Calculated properties

At the HSEsol level, the (010) surface of orthorhombic FeNi5 [Cmmm] (20.8 Å thick film) (remark: doubtful: it includes the strain energy of another functional's geometry) shows a surface energy of 2.34 J m⁻².
According to r²SCAN, a neutral Se vacancy (next to 3 Ba, 1 Pb and 2 Sr) in Ba2SrPbSe4 [P2/m] (32-atom cell) has a calculated maximum gap around the Fermi energy of 1.431 eV and a calculated electronic gap between occupied and empty levels of 0.758 eV.